Mn6Al9Si (P4/mmm) | r2SCAN meta-GGA | largest site-resolved magnetic moment: 3.18 Bohr magnetons | μ0M: 0.58 T | absolute value of the spin polarization at EF: 24 % | energy gain of the FM state over the most stable alternative spin configuration: -5.8 meV per magnetic atom
TiCr2SiB4 (Pmmm, no. 47) | r2SCAN meta-GGA | largest site-resolved magnetic moment: 1.10 Bohr magnetons | μ0M: 0.00 T | absolute value of the spin polarization at EF: 0.00 % | energy gain of the FM state over the most stable alternative spin configuration: -11 meV per magnetic atom